Calculated properties

diamond cubic elemental silicon, (B_Si + C_i) complex, total spin moment of 0 μB in the +1 charge state and 1 μB in the 0 charge state | HSE (remark: one vibration describes it poorly; such barriers missed their lab check, and real ones can be far lower) | classical hole-capture energy barrier from the crossing of the configuration-coordinate curves, initial charge 0: 0.00 eV
wurtzite GaN (P63mc), Fe on Ga's site next to a vacancy of N, net spin 5 μB at charge +3 and 4 μB at charge +2, in a metastable form at charge +2 | r²SCAN (remark: one charge would lose its carrier to a band; such barriers missed their lab check, and real ones can be far lower) | classical hole-capture energy barrier from the crossing of the configuration-coordinate curves, initial charge +2: 0.46 eV
zinc-blende gallium monophosphide, Ga_i defect, total spin moment of 1 μB in the 0 charge state and 0 μB in the -1 charge state | HSE (remark: one charge is never the lowest (negative U); from an extrapolated curve; such barriers missed their lab check, and real ones can be far lower) | classical barrier for electron capture at charge state 0 (configuration-coordinate diagram): 0.07 eV
4H-SiC (P63mc), Ge on Si's site next to interstitial H, on the quasi-cubic site of Si, net spin 0 μB at charge +1 and 1 μB at charge 0, in a metastable form at charge +1 | r²SCAN (remark: a lower electronic state was found; one charge is never the lowest (negative U); one vibration describes it poorly; from an extrapolated curve; such barriers missed their lab check, and real ones can be far lower) | classical barrier for electron capture at charge state +1 (configuration-coordinate diagram): 0.28 eV | Marcus barrier for electron capture in charge state +1: 0.22 eV | ΔEb for h⁺ capture (Marcus), initial charge state 0: 0.00 eV